Hf3Au2Zn4 [C2/m]; r²SCAN; mean Bader charge on hafnium atoms: 1.45 e; mean Bader charge on gold atoms: -1.58 e; mean Bader charge on zinc atoms: -0.30 e
Ti3V3C [Fd-3m]; r²SCAN; mean Bader charge on titanium atoms: 1.19 e; mean Bader charge on vanadium atoms: -0.47 e; mean Bader charge on carbon atoms: -2.17 e
C19H15FO2 [P-1]; r2SCAN+rVV10; mean Bader charge on carbon atoms: 0.09 e; mean Bader charge on hydrogen atoms: 0.09 e; mean Bader charge on oxygen atoms: -1.24 e; mean Bader charge on fluorine atoms: -0.69 e
BiSeCl (bismuth selenochloride) [Pnma]; r2SCAN+rVV10; mean Bader charge on bismuth atoms: 1.34 e; mean Bader charge on selenium atoms: -0.67 e; mean Bader charge on chlorine atoms: -0.67 e
W2PdPt8 [C2/m]; r²SCAN; mean Bader charge on tungsten atoms: 1.26 e; mean Bader charge on palladium atoms: 0.10 e; mean Bader charge on platinum atoms: -0.33 e
La2Ni7P4 [Pmn2_1]; r²SCAN; mean Bader charge on lanthanum atoms: 1.54 e; mean Bader charge on nickel atoms: -0.01 e; mean Bader charge on phosphorus atoms: -0.76 e
TlMgGaF6 [Imma]; r²SCAN; mean Bader charge on thallium atoms: 0.92 e; mean Bader charge on magnesium atoms: 1.80 e; mean Bader charge on gallium atoms: 2.22 e; mean Bader charge on fluorine atoms: -0.82 e
SrLa3Al8 [P3m1]; r²SCAN; mean Bader charge on strontium atoms: 1.19 e; mean Bader charge on lanthanum atoms: 1.10 e; mean Bader charge on aluminum atoms: -0.56 e